Ge7C (P3m1) by PET-MAD-S 1.6 (machine-learned potential) → elastic constant C44 41.26 GPa
Ru5Pt3 (P-6m2), +2% biaxial strain in the (0001) plane by r2SCAN → out-of-plane strain normal to (0001) -1.643 %
Ta2NbW2C5 (R-3m), at 7.5 GPa by PBEsol → D(E) averaged from about 0.2 eV below to about 0.2 eV above E_F 0.314 states/eV per atom
NiAg2Cu4 (I4mm), -4.5% biaxial strain in the (001) plane by PBEsol (remark: doubtful) → out-of-plane strain normal to (001) 8.581 %